DFT results

formula, system, theory, remark, result
N-for-O substitution in amorphous Ga-Zn oxide with 1 Ga to every 2 Zn, at an O position whose bonds measured 1.83 and 1.85 Å to Ga and 1.99 Å to Zn before the defect was introduced, HISS, "a learned potential made the glass; not checked against measurements, and a related check on crystals missed; one site in one model", E_c − ε(+/−) 1.99 eV; ε(+/−) − E_v 1.70 eV
clean m-HfO2(-111), "one impact of a neutral 25 eV Ar atom, target at 0 K, bombarded at normal incidence, line of incidence 0.80 Å from O (1.2 Å below the surface) and 1.59 Å from Hf (1.2 Å below), depth zero at the highest host atom, negative on the vacuum side", r2SCAN molecular dynamics, "one trajectory, not a mean", ΔE_pot at 1.2 fs -0.03 eV; ΔE_pot at 7.1 fs -0.05 eV; ΔE_pot at 13 fs 0.11 eV; ΔE_pot at 19 fs 1.37 eV; ΔE_pot at 25.3 fs 6.84 eV; ΔE_pot at 33.5 fs 13.07 eV